DFT results

vdW-DF-cx predicts that La substituting for Y in Mg3Y3Ir2Zn [P31m] (1 in 9) (remark: doubtful: it includes the strain energy of another functional's geometry) has an energy of substitution of 0.22 eV. r²SCAN+SOC gives a substitutional Nb impurity at the Ti site in TiVRu intermetallic [I4mm] (1 of 9 replaced) an energy of substitution of 0.54 eV. rSCAN gives a substitutional Li impurity at the Pd site in Sr2PdSn3 intermetallic [Fmmm] (1 of 4 replaced) (remark: doubtful: it includes the strain energy of another functional's geometry) an energy of substitution of 0.41 eV. DFT-HSE06 predicts that a substitutional Mg impurity at the In site in Yb2Pd2In intermetallic [P4/mbm] (1 of 6 replaced) has an energy of substitution of 0.41 eV. DFT (LDA) predicts that a substitutional Nb impurity at the Ti site in MAX-phase GaTi2N (1 of 16 replaced) (remark: doubtful: it includes the strain energy of another functional's geometry) has an energy of substitution of 1.02 eV. SevenNet-0 (machine-learned potential) predicts that V substituting for Ti in Ti2C [I41/amd] (1 in 16) has an energy of substitution of 0.58 eV. DFT-HSE06 gives V substituting for Hf (site 2 of 2) in Hf3Pd4Bi2Sb2 [Fmm2] (1 in 9) an energy of substitution of 1.68 eV. DFT-HSE06 gives a substitutional Zn impurity at the Ga site in ZrAuGaSn intermetallic [Pmmm] (1 of 8 replaced) (remark: doubtful: it includes the strain energy of another functional's geometry) an energy of substitution of -0.04 eV. DFT-r2SCAN predicts that a substitutional Ge impurity at the Ga site in GaTa2C MAX phase (1 of 8 replaced) (remark: doubtful) has an energy of substitution of 0.38 eV. DFT-HSE06 gives a substitutional S impurity at the As site (site 2 of 2) in Ga6PAs5 [P31m] (1 of 15 replaced) (remark: doubtful: it includes the strain energy of another functional's geometry) an energy of substitution of 0.86 eV. DFT-r2SCAN predicts that a substitutional Pd impurity at the Rh site in HfZrMoRh intermetallic [P4mm] (1 of 8 replaced) has an energy of substitution of 0.28 eV. DFT (LDA) predicts that a substitutional I impurity at the Se site in magnesium copper tin selenide (MgCu2SnSe4) [P-42m] (1 of 16 replaced) (remark: doubtful: it includes the strain energy of another functional's geometry) has an energy of substitution of 0.23 eV.